DFT results

[r²SCAN+rVV10] one adsorbed tin atom on a dimerized Si(100)-(2×1) surface whose dimer atoms each carry a single hydrogen atom: shortest adatom–Si bond length at the global-minimum site = 2.62 Å, height above the topmost atom of the clean surface at the most stable adsorption site = 0.44 Å, Bader charge at the most stable site = 0.39 e, size of the adatom's Hirshfeld spin moment at its lowest-energy binding site = 0.00 μ_B